At the transition-state theory on optB88-vdW//r²SCAN+rVV10 level, Mo(CO)6 adsorbed on a full inhibitor layer of octylphosphonic acid (bound by OctPO3H2 + NH2* → PC8H18O3* + NH3; 4.3 per nm²), less one molecule per cell, on amorphous Si3N4 with surface densities of 4.3 NH2 and 4.3 NH per nm² (1.16 nm² surface unit cell, gas-phase pressure of 10 Pa) (remark: not checked against measurements; one patch of a glass that a learned potential made; the reference layer relaxed to a lower form; the slab has a lower form; with estimated vibrations) shows a common logarithm of the fraction of sites occupied by the intact molecule at equilibrium at 250 °C, disregarding reactions of -7.0.
According to transition-state theory on optB88-vdW//r²SCAN+rVV10, dicarbonyl(methylcyclopentadienyl)(nitrosyl)molybdenum adsorbed on a full inhibitor layer of (dimethylamino)trimethylsilane (bound by SiMe3(NMe2) + H* → SiC3H9* + C2H7N; 2.8 per nm²) on amorphous SiO2 with 4.1×10¹⁴ OH/cm² (supercell area of 1.45 nm²) (remark: not checked against measurements; one patch of a glass that a learned potential made; the slab has a lower form; with estimated vibrations) has a lg(k_des/s⁻¹), molecular desorption, T = 150 °C of 10.1, a lg(k_des/s⁻¹), molecular desorption, T = 250 °C of 11.6 and a lg(k_des/s⁻¹), molecular desorption, T = 350 °C of 12.6.
According to r²SCAN+rVV10, the reaction O-H* + MoCl5 → O-MoCl4* + HCl at a full inhibitor layer of FC6H4NH2 (bound by FC6H4NH2 + OH* → C6H5NF* + H2O; 3.6 per nm²) on amorphous Al2O3 with 7.2 OH per nm² (1.11 nm² cell) (remark: not checked against measurements; from a constrained structure, not a true saddle; one patch of a glass that a learned potential made; the slab has a lower form) has a transition-state energy relative to the separated reactants of 0.82 eV and a ΔETS, inhibited minus uninhibited surface, each at its best site of 2.14 eV.
According to r²SCAN+rVV10, tricarbonyl(2,3-dimethylbutadiene)ruthenium adsorbed on Cl-covered m-HfO2(-111) (terminal: 2.3 nm⁻², bridging: 6.9 nm⁻²) (supercell area of 1.31 nm²) (remark: includes the strain of a crowded layer) has a closest approach of the molecule's H to any surface Cl atom of 2.82 Å and a net QTAIM (Bader) charge of the adsorbed species of -0.01 e.
At the optB88-vdW//r²SCAN+rVV10 level, the reaction AlMe3 → C3H8Al* + H* (by C-H scission; AlMe3 = trimethylaluminium) at a full inhibitor layer of butanethiol (bound by BuSH → C4H9S* + ½ H2; 6.1 per nm²), less one molecule per cell, on W(110) (clean surface) (supercell area of 1.48 nm²) (remark: not checked against measurements; other bonds change too; the inhibitors move aside, over an unknown barrier; the reference layer relaxed to a lower form) shows a ΔE, separated reactants → adsorbed products of -1.05 eV.
At the r²SCAN+rVV10 level, the reaction Ru(tmm)(CO)3 → Ru(tmm)(CO)2* + CO* (Ru(tmm)(CO)3 = tricarbonyl(trimethylenemethane)ruthenium) at a full inhibitor layer of 1,2,4-triazole (bound by triazole → C2H2N3* + ½ H2; 5.4 per nm²), less one molecule per cell, on bare Cu(111) (1.48 nm² cell) (remark: not checked against measurements; a spectator ligand has slipped on or left its metal; the inhibitors move aside, over an unknown barrier) shows a ΔE, separated reactants → adsorbed products of 0.46 eV.
According to HSE06-D3(BJ)//r²SCAN+rVV10, the reaction Co(C5H5)* + H2 → CoH(C5H5)* + H* (with that H on an atom that held the fragment) on Cu2O(100) with 5.6 bridging OH per nm² (a model of copper's native oxide), carrying the product of O-H* + CoCp2 → O-Co(C5H5)* + CpH (supercell area of 1.43 nm²) (remark: not checked against measurements; the precursor's own reaction is doubtful) has a reaction energy before product desorption, relative to the separated reactants, with the surface annealed of -0.43 eV.
At the transition-state theory on optB88-vdW//r²SCAN+rVV10 level, the reaction Mo(CO)6 → Mo(CO)5* + CO* at a full inhibitor layer of acetylacetone (enol) (bound by Hacac → C5H7O2* + ½ H2; 3.4 per nm²) on pristine TiN(100) (1.78 nm² surface unit cell, gas-phase pressure of 10 Pa) (remark: not checked against measurements; with estimated vibrations) shows a base-10 logarithm of the reverse rate coefficient in s⁻¹ at 250 °C of 11.8.